First-principles data

LDA gives the (101) Al1 Pd2 Pt1 surface (I4/mcm) (8.9 Å thin film) a work function of 5.20 eV.
optB88-vdW predicts that the (101) In1 Ru4 Sc5 surface (P4/mmm) (9.4 Å thin film) has a work function of 3.82 eV.
rev-vdW-DF2 gives the (100) Al1 La2 Ru2 surface (Immm) (4.0 Å thin film) a work function of 2.92 eV.
r2SCAN+rVV10 predicts that the (100) surface of TiCoNiZn (I-4m2) (7.7 Å film) has a work function of 4.49 eV.